Within rVV10, rhombohedral TaSe2 (R3m) (at 6 GPa) is found to have a density of states N(E) averaged over approximately EF ± 0.2 eV of 0.801 states/eV per atom, a mean Fermi velocity ⟨vF⟩ of 2.810 10⁵ m/s, a GH of 42.30 GPa, a modulus of elasticity (Hill average) of 108.8 GPa, a second-order elastic constant C11 of 183.2 GPa and a second-order elastic constant C12 of 65.98 GPa.
monoclinic AgCrP2S6 (P2/c) (ε_[001] = +2.4%, uniaxial) was studied in hybrid DFT (HSE06) (remark: not the ground state), where its net spin moment equals 0.30 Bohr magnetons per atom.
beta-MoSi2 (P6222) (-1.5% uniaxial strain along [11-20]) was studied in mTASK, where its strong-absorption onset (α = 10 μm⁻¹) equals 1.569 eV, its optical reflectance for 589 nm light equals 52.47 %, its real refractive index (589 nm) equals 5.827, its imaginary refractive index (589 nm) equals 1.560, its real refractive index (193 nm) equals 3.134 and its imaginary refractive index (193 nm) equals 3.444. In experiments on unstrained MoSi2 (C11b, I4/mmm), the refractive index is 5.212 (single crystal, at 1239.8 nm, along c, ellipsometry).
Within DFT (r2SCAN), CoPd4 (I4/m) (spins alternating (110) planes) (remark: doubtful: it includes the strain energy of another functional's geometry) is found to have an energy difference ΔE relative to the calculation started from ferromagnetic (FM) order of 297.2 meV per Co atom.
tetragonal RuO2 (P42/mnm) ((110)-plane biaxial strain: +1%, cell clamped out of plane) was studied in SCAN, where its density of states N(E) averaged over approximately EF ± 0.2 eV equals 0.492 states/eV per atom.
L12 HfPt3 (Pm-3m) was studied in r²SCAN+SOC, where its density of states N(E) averaged over approximately EF ± 0.2 eV equals 0.058 states/eV per atom.
cubic ScNi7O12 (Im-3) was studied in N12 (remark: doubtful), where its mean atomic volume equals 8.7 Å³ per atom.
tetragonal EuCu4P3 (P4/mmm) was studied in DFT (PBEsol), where its bulk modulus B0 equals 121 GPa.
monoclinic HfZrTi2Ni4Si4 (Cm) (ε_[100] = +1.6%, uniaxial) was studied in v2-sregTM, where its calculated E_gap equals 0.00 eV.
orthorhombic BaMn2NP (Cmcm) (at 5 GPa) was studied in DFT (PBEsol) (remark: not the ground state), where its density of states N(E) averaged over approximately EF ± 0.2 eV equals 0.752 states/eV per atom, its spin polarization near the Fermi level equals -23.34 % and its highest spin magnetic moment among all atomic sites equals 1.085 μB.
orthorhombic PuRu2Si2 (Fmmm) ((001)-plane biaxial strain: +3.6%, cell clamped out of plane) was studied in DFT (PBEsol) (remark: not the ground state), where its average nearest-neighbor distance equals 2.565 Å, its min. Pu–1NN distance equals 3.212 Å and its longest center-to-vertex distance in the Pu coordination polyhedron equals 3.271 Å.
Within DFT (r2SCAN), Nb3Ga2 (P4/mbm) (on the lattice of Nb3Sn2) is found to have a density of states N(E) averaged over approximately EF ± 0.2 eV of 0.465 states/eV per atom.
Within SevenNet-l3i5 (machine-learned potential), tetragonal RhPdP (P4/nmm) is found to have a lowest zone-center optical phonon frequency (negative if imaginary) of 50.83 cm-1.
Within SevenNet-l3i5 (machine-learned potential), tetragonal LiHg2AlSe4 (I-4) is found to have an E_form of -0.64 eV per atom.
Within DFT (LDA), monoclinic Ni2Cu3Pt3Al2 (Pm) is found to have a density of states N(E) averaged over approximately EF ± 0.2 eV of 0.786 states/eV per atom, a spin polarization near the Fermi level of -26.11 % and a highest spin magnetic moment among all atomic sites of 0.326 μB.
Within DFT (LDA), rhombohedral CoPdO3 (R3) (ordered R3 structure with 62% unlike-atom pairs) (remark: doubtful: it includes the strain energy of another functional's geometry) is found to have an energy relative to the R-3 ordering of 36.22 meV/atom.
PbHg2BeTe4 (R3m) was studied in SOGGA, where its E_form equals -0.06 eV per atom.
Within r²SCAN+rVV10, orthorhombic Ir4SiGe (Pmn21) (same cell size and shape as Co4SiGe) is found to have a density of states N(E) averaged over approximately EF ± 0.4 eV of 0.327 states/eV per atom.
Within GW (G₀W₀@HSE06), cubic PbTi2GeO6 (Fm-3m) (at 8 GPa) is found to have a calculated minimum direct band gap of 3.243 eV.
trigonal Hf3TaBi2As2 (P3m1) (same cell size and shape as Hf3ZrBi2As2) was studied in DFT (r2SCAN), where its bulk modulus B0 equals 102 GPa.
MoSe2 (P-6m2) (at 1.5 GPa) was studied in HSE06+D3, where its (V − V0)/V0 equals -3.834 %.
tetragonal ZrTi2N3 (I4/mmm) (uniaxial strain ∥ [110]: -2.25%, transverse dimensions constant) was studied in hybrid DFT (HSE06), where its calculated E_gap equals 0.00 eV.
Within DFT (r2SCAN), cubic Ru11Si5 (Pm-3m) is found to have a mean atomic volume of 13.1 Å³ per atom.
Within DFT (r2SCAN), tetragonal Ba4ZnCd (P4/nmm) (remark: doubtful: it includes the strain energy of another functional's geometry) is found to have an E_form of -0.19 eV per atom.